First-principles data

We ran PBEsol on NbV2In (P4/mmm) and found that its calculated band gap is 0.00 eV. When ordered MgScMo0.5W0.5O4 (C2/m) (15 GPa) is calculated with PBEsol (remark: not the ground state; without LO-TO splitting), the top optical phonon is 739 cm-1. When Mg3NbIr4 (P4/mmm) is calculated with SevenNet-0 (machine-learned potential), the energy of formation is -0.52 eV/atom. When LaLuSi2O7 (C2) is calculated with AM05, the calculated band gap is 4.74 eV. We ran r²SCAN on CdAl4As4S (R3m) (+0.5% biaxial strain in the (10-10) plane) and found that its energy relative to the unstrained cell is 0.523 meV/atom and its mean in-plane stress, positive in tension is 0.715 GPa. We ran HSEsol on W2GaP (P4mm) and found that its elastic Debye temperature is 452.6 K. We ran HSE06 on La2P (Pnnm) and found that its volume is 33.4 Å³/atom. When MgPt2In (I4/mmm) (+3% biaxial strain in the (001) plane, other dimensions held) is calculated with optB88-vdW, the density of states within about 0.2 eV of the Fermi level is 0.475 states/eV per atom, the mean Fermi velocity is 6.562 10⁵ m/s, the energy relative to the unstrained cell is 25.90 meV/atom and the mean in-plane stress, positive in tension is 7.079 GPa. When Ba3LaN4 (I4/mmm) is calculated with r²SCAN (remark: doubtful), the energy of formation is -0.48 eV/atom. When MoSbF6 (R-3) is calculated with TM, the net moment is 0.38 μB/atom. When cubic perovskite caesium magnesium chloride is calculated with LDA, the volume is 24.1 Å³/atom. We ran PBEsol on SrLaAu2P2 (P-3m1) and found that its bulk modulus is 86 GPa. We ran PBEsol+D3(BJ) on ZnCd4S3Te2 (P1) (remark: doubtful: it includes the strain energy of another functional's geometry) and found that its energy of formation is -0.50 eV/atom. When KBa2AgBr6 (R3) is calculated with r²SCAN+SOC, the energy of formation is -2.05 eV/atom. We ran HSE06 on cristobalite-type PNO (I212121) (-1% biaxial strain parallel to (010)) and found that its calculated band gap is 6.70 eV. We ran MACE-MPA-0 (machine-learned potential) on Mo6RuCu (Pm-3) and found that its bulk modulus is 266 GPa.